Task: estimate the r²SCAN result for Ca3 Y1 Zn4 (#123).
Answer: mean Bader charge (Ca) 1.29 e, mean Bader charge (Y) 1.48 e and mean Bader charge (Zn) -1.34 e

Q: What does r²SCAN give for Cr1 Fe1 O3 (#148)?
A: The mean spins with what they induce (Fe) is 4.71 μB and the mean spins with what they induce (Cr) is 2.72 μB.

Q: What does r²SCAN give for KLiPbF6 (P-31c)?
A: The nearest neighbours (Li–F) is 2.04 Å, the nearest neighbours (Pb–F) is 2.08 Å and the nearest neighbours (K–F) is 2.66 Å.

Task: estimate the r²SCAN result for Al3 Ga2 Hf2 (#12).
Answer: permittivity at 633 nm (ε1) 6.0 and permittivity at 633 nm (ε2) 21

Task: estimate the r²SCAN result for Lu1 Nb1 O6 Ra2 (#225).
Answer: distance to the next valence band 0.00 eV

Q: What does r2SCAN+rVV10 give for As1 La1 (#221)?
A: The absorption of a small sphere in water (400 to 700 nm) is 6.0 μm²/μm³ and the absorption of a small sphere in water (700 to 1350 nm) is 6.2 μm²/μm³.

Q: What does r²SCAN give for Ga2 Nb3 Ti1 (#65)?
A: The formation energy is -0.31 eV/atom.

Q: What does r2SCAN+U give for O6 Ti1 W1 Zn2 (#146)?
A: The mean Bader charge (Zn) is 1.35 e, the mean Bader charge (Ti) is 2.40 e, the mean Bader charge (W) is 2.54 e and the mean Bader charge (O) is -1.27 e.

Q: What does r²SCAN give for As6 Y5 Zr1 (#12)?
A: The colour CIELAB (L*) is 68, the colour CIELAB (a*) is -1, the colour CIELAB (b*) is 1 and the colour CIELAB (C*) is 1.

Task: estimate the r²SCAN result for Ag5 Sr1 Zn2 (#71).
Answer: unscreened plasma energy of free electrons 5.63 eV, least unscreened plasma energy over polarisations 5.37 eV, lowest plasmon 3.89 eV, width of clear window above plasmon 0.00 eV, plasmonic quality −ε1/ε2 at 633 nm 2.3 and sunlight absorbed by an opaque piece 18 %

Task: estimate the r2SCAN+rVV10 result for Ba2SnS4 (Ama2).
Answer: electrons per atom (filled shells, Ba 5p) 6.0, band centre from the valence band top (filled shells, Ba 5p) -11.71 eV, electrons per atom (filled shells, Sn 5s) 1.2, band centre from the valence band top (filled shells, Sn 5s) -7.70 eV, electrons per atom (filled shells, Sn 5p) 2.0 and electrons per atom (filled shells, S 3p) 5.0

Task: estimate the r2SCAN+rVV10 result for C7H16F3NO3S (#2).
Answer: energy above hull 180 meV/atom, cohesive energy 4.16 eV/atom and density 1.46 g/cm³

Task: estimate the r2SCAN+rVV10 shifted to the HSE06 gap result for In2(C2O4)3·6H2O (P21/c).
Answer: onset of direct absorption at 1 per μm 5.56 eV, calculated onset above band gap 0.08 eV, onset of direct absorption at 10 per μm 6.65 eV, direct absorption at 589 nm 0.00 per μm and efficiency of an ideal solar cell 0.5 μm thick by direct absorption 0.0 %

Q: What does r²SCAN give for N1 P1 S2 Y4 (#10)?
A: The bulk modulus is 105 GPa.

Q: What does HSE give for Ca1 Cu3 O12 Sn4 (#204)?
A: The sizes of the largest moments within atomic spheres (Cu) is 0.74 μB.

Q: What does r2SCAN+rVV10 give for SrEuTe2 (R-3m)?
A: The states at the Fermi level is 0.099 per eV per atom.